DFT results

crystal & space group & system & functional & result \\
\hline
ClCsO2 & Cmcm, #63 & -1.5% (100) biaxial strain & HSE06 hybrid DFT & maximum first-shell Cs–neighbour separation r_max 3.350 Å; strain component in the direction normal to (100) 1.391 % \\
AsCa4Cs4PSb2 & Aem2, #39 & under 1.5 GPa pressure & r2SCAN meta-GGA & maximum first-shell Cs–neighbour separation r_max 4.646 Å; relative volume variation -6.341 % \\
Bi4Cs4HgRb4Zn & C2/m, #12 & under 0.5 GPa pressure & HSE06 hybrid DFT & maximum first-shell Cs–neighbour separation r_max 4.496 Å; relative volume variation -4.551 % \\
Cs2Rh2NiS4 & Cmme & -0.8% biaxial strain in the (001) plane & HSE06 hybrid DFT & maximum first-shell Cs–neighbour separation r_max 4.130 Å \\